Computed values

At the r2SCAN+U+rVV10 level, VSn2NaBr8 (P2/m, monoclinic) shows a number of electrons in occupied 5s states per Sn atom of 1.9, a VBM-referenced center of mass of the occupied Sn 5s partial DOS of -5.16 eV, a number of electrons in occupied 5p states per Sn atom of 1.5, a number of electrons in occupied 3d states per V atom of 3.4, a VBM-referenced center of mass of the occupied V 3d partial DOS of -2.16 eV and a number of electrons in occupied 4p states per Br atom of 5.4.

According to HSE06, PaSc2Cs2S6 (C2/m, monoclinic) has a calculated direct band gap of 1.64 eV.

At the r²SCAN level, Sn2CuPtLa (I-4m2, tetragonal) shows a CIELAB lightness L* of 74, a CIELAB a* (+ red, − green) of 2, a b* of 5 and a CIELAB chroma of 6.

At the r²SCAN level, In2PtZr6 (P-62m, hexagonal) shows a total magnetic moment per atom of 0.0 μ_B/atom.